Simulation summary

When Sn₂PtS₃Se₃ (No. 8) (under biaxial strain of -1% in the (001) plane) is calculated with LDA (remark: doubtful: it relaxed to a cell whose proportions differ from the given one's by over 8%), the energy relative to the unstrained cell is 1.719 meV/atom and the mean in-plane stress, positive in tension is -1.309 GPa.

We ran PBEsol on Ca₄TeSeF₄ (No. 65) (under biaxial strain of +1% in the (001) plane) and found that its energy relative to the unstrained cell is 1.156 meV/atom and its mean in-plane stress, positive in tension is 1.018 GPa.

We ran SCAN+rVV10 on Mg₃N₂ (No. 194) (+3% (0001) biaxial strain, out-of-plane dimension fixed) and found that its energy relative to the unstrained cell is 20.49 meV/atom and its mean in-plane stress, positive in tension is 8.418 GPa.

We ran SevenNet-0 (machine-learned potential) on AlB2-type YSi₂ (under +1.2% shear between [0001] and [1-100]) and found that its energy relative to the unstrained cell is 0.183 meV/atom and its shear stress is 0.254 GPa.

We ran r2SCAN on BeZnGe₂As₄ (No. 82) (under +4.5% shear between [100] and [001]) and found that its energy relative to the unstrained cell is 8.455 meV/atom and its shear stress is 2.850 GPa.

We ran PET-OMat-S (machine-learned potential) on beta-Ga₂Se₃ (No. 9) (under biaxial strain of +1.5% in the (010) plane) and found that its energy relative to the unstrained cell is 2.695 meV/atom and its mean in-plane stress, positive in tension is 1.050 GPa.

We ran PBEsol on Mg2Cd2HgTe5 (Imm2) (+0.8% biaxial strain in the (100) plane) and found that its energy relative to the unstrained cell is 0.828 meV/atom and its mean in-plane stress, positive in tension is 0.490 GPa.

We ran PET-OMat-S (machine-learned potential) on AgInSn₂ (No. 123) (under +4.5% shear between [100] and [001]) and found that its energy relative to the unstrained cell is 3.300 meV/atom and its shear stress is 0.895 GPa.

When ordered ZnS₀.₂Se₀.₈ (No. 160) (under biaxial strain of +1.2% in the (11-20) plane) is calculated with MACE-MPA-0+D3(BJ) (machine-learned potential), the energy relative to the unstrained cell is 2.426 meV/atom and the mean in-plane stress, positive in tension is 1.452 GPa.

When NaCaLaF₆ (No. 143) (under biaxial strain of -1% in the (0001) plane) is calculated with LDA, the energy relative to the unstrained cell is 1.422 meV/atom and the mean in-plane stress, positive in tension is -1.401 GPa.

When PbTe (No. 194) (+2.4% (11-20) biaxial strain, out-of-plane dimension fixed) is calculated with GFN1-xTB (tight binding), the energy relative to the unstrained cell is 22.23 meV/atom and the mean in-plane stress, positive in tension is 4.747 GPa.

When ordered In₀.₈Ga₀.₂P₀.₆Sb₀.₄ (No. 160) (under biaxial strain of +1.6% in the (11-20) plane) is calculated with BLYP+D3, the energy relative to the unstrained cell is 4.208 meV/atom and the mean in-plane stress, positive in tension is 1.365 GPa.

We ran r2SCAN on ordered In₀.₂Al₀.₈N (No. 166) (under biaxial strain of -1.6% in the (0001) plane) and found that its energy relative to the unstrained cell is 10.28 meV/atom and its mean in-plane stress, positive in tension is -11.35 GPa.

We ran PBEsol on LaBN2 (R-3m) (-2.25% biaxial strain in the (10-10) plane) and found that its energy relative to the unstrained cell is 10.49 meV/atom and its mean in-plane stress, positive in tension is -4.474 GPa.

We ran r2SCAN+rVV10 on Co₂SbAsS₂ (No. 4) (under uniaxial strain of +1% in the [001] direction) and found that its energy relative to the unstrained cell is 1.411 meV/atom and its uniaxial stress, positive in tension is 2.920 GPa.

When ordered AlP₀.₇₅As₀.₂₅ (No. 115) (under biaxial strain of +1% in the (001) plane) is calculated with PBEsol, the energy relative to the unstrained cell is 1.553 meV/atom and the mean in-plane stress, positive in tension is 1.175 GPa.